Simulation summary

[GGA-PBEsol] Ni₄HfAs₂ (P4₂/mnm), (001) face, 9.4 Å thick layer: work function = 4.6 eV
[RPBE] NiCoGeSi (P2₁/m), (010) face, 8.1 Å thick layer: electronic density of states near the Fermi level (within about 0.2 eV) = 0.607 states/eV per atom
[optB86b-vdW] WGe₂ (I4/mmm), (100) face, 6.7 Å thick layer (remark: doubtful: it includes the strain energy of another functional's geometry): surface energy per unit area = 2.2 J/m2
[GGA-PBEsol] Mg4S3Te (P3m1), (11-20) surface, 6.2 Å film: ionisation energy = 5.7 eV